orthorhombic TmYPd(001) slab (Pnma, #62); RPBE (remark: on (001), next to Tm and Y); final-state energy EFS for CH4 dissociation (adjacent fragments, RPBE) -0.45 eV